Computed values

1. monoclinic Ca2Ge3O8 (space group C2/m, No. 12): HSE06 calculated least direct gap 5.41 eV, calculated band gap with spin-orbit coupling 5.09 eV, density 4.68 g/cm³, energy above competing phases 16 meV/atom
2. Pb2HfO4 (space group I4/mmm): HSE06 calculated least direct gap 3.09 eV
3. AlSiCN (space group Pmc21): HSE06 calculated least direct gap 3.94 eV
4. trigonal Y7As3Se6 (space group P-31m, No. 162): r2SCANh calculated least direct gap 2.12 eV, calculated band gap with spin-orbit coupling 1.02 eV, density 5.01 g/cm³, energy above competing phases 7 meV/atom